DFT results

We ran PBEsol on TiTaAl6 in C2/m and found that its near-Fermi-level density of states (DOS, window half-width ≈ 0.2 eV) is 0.311 states/eV per atom.
We ran PBE on the (100) face of tetragonal YScN2 in No. 129 (slab thickness = 6.7 Å) and found that its ionization potential is 3.13 eV.
When FeRu2Co3Ni6 in Cm is calculated with AM05, the near-Fermi-level density of states (DOS, window half-width ≈ 0.4 eV) is 1.411 states/eV per atom, the electron spin polarization in an energy window around E_F is -30.42 % and the largest local magnetic moment (spin contribution) is 2.263 Bohr magnetons.
When a sheet of Bi2Sb2STe5 in Pm (1 layer) is calculated with PBE+D3 (remark: doubtful: it includes the strain energy of another functional's geometry), the E_f is -0.11 eV per atom.
We ran PBE on cubic Hf3SnC4 in No. 215 and found that its electron effective mass m* is 0.33 m₀.
We ran CHGNet 0.3.0 (machine-learned potential) on Ni2HfTiO6 in R3 and found that its elastic-constant Debye temperature T_D is 425.0 K.
We ran PBEsol on triclinic Li4H4SeSO10 in No. 1 and found that its E_f is -1.57 eV per atom.
We ran LDA on In2Ga2P3As in R3m and found that its calculated energy separation between the highest filled and lowest empty states is 0.054 eV.
We ran LDA on a substitutional Sn impurity at the Al site (4-fold site) in hexagonal ScAl3C3 in No. 194 (sublattice concentration 1/24) (remark: doubtful: it includes the strain energy of another functional's geometry) and found that its substitution energy is 2.25 eV.
We ran PBE on a (10-10) film of ZrN (about 8 Å thick, with Nb for the outermost Zr) and found that its vacuum work function is 3.44 eV.
We ran RPBE on cubic ZrTa3C4 in No. 221 and found that its near-Fermi-level density of states (DOS, window half-width ≈ 0.4 eV) is 0.295 states/eV per atom.
We ran PBEsol on cubic LuAu2In in No. 225 and found that its lattice constant a is 6.810 Å, its mass density is 14.38 g/cm3, its mean nearest-neighbour (NN) spacing is 2.949 Å and its mean nearest-neighbour (NN) distance of gold for a coordination number of 8 is 2.949 Å. Experiment gives it a = 6.822 Å (Heusler type, 298 K, cubic cell doubled relative to CsCl cell).